Calculated properties

At the HSEsol level, a free-standing 2D crystal of indium(III) chloride shows a mean electron effective mass of 0.73 m_e.

According to DFT-HSE06, TiNb₂WCo₂ (space group I4mm) has a density of states within about 0.4 eV of the Fermi level of 0.696 states/eV per atom.

According to GW (G0W0 from HSE06), C10H10Fe (space group P21/c) has a calculated band gap of 5.46 eV.

At the SevenNet-l3i5 (machine-learned potential) level, U3Si2C2 (space group I4/mmm) shows a volume of 16.0 Å³/atom.

According to EAM (force field), WPd2Pt (space group I4/mmm) (+3% biaxial strain in the (001) plane) has an energy relative to the unstrained cell of 9.096 meV/atom and a mean in-plane stress, positive in tension of 2.639 GPa.

According to DFT-PBEsol, BaSrSb₂O₆ (space group Cm) (remark: doubtful: two programs disagree under PBEsol) has a refractive index at 589 nm of 2.636.

At the PET-OMat-S (machine-learned potential) level, SrCo₂Ga₅ (space group Immm) shows a lowest optical phonon at the zone centre (negative if imaginary) of 22.52 cm⁻¹.

According to DFT-r2SCAN, HfTi3Se8 (space group C2/m) (at 0.5 GPa) has a longest distance from Se to its first shell of neighbours of 2.682 Å and a change in volume of -0.818 %.

At the evGW@r²SCAN level, C₄H₈N₂O₂Te (space group P-1) shows a calculated smallest direct gap of 5.500 eV.

At the PET-OMat-S (machine-learned potential) level, Cr₃Ge (space group Fm-3m) (biaxial ε∥ = -1%, (111) plane) shows a volume of 12.6 Å³/atom.

At the N12-SX level, Pd₂Se (space group P6₃/mmc) shows a calculated band gap of 0.00 eV. In experiments on Pd2Se (phase not stated), the band gap is 0 eV (a metal, no gap).

According to DFT-PBEsol, KBe₄As₃ (space group P4/mmm) has an elastic constant C13 of 20.25 GPa, an elastic constant C33 of 71.76 GPa, an elastic constant C44 of 21.72 GPa, a Poisson's ratio (Hill average) of 0.240, a longitudinal speed of sound in a polycrystal of 4.930 km/s and a transverse speed of sound in a polycrystal of 2.883 km/s.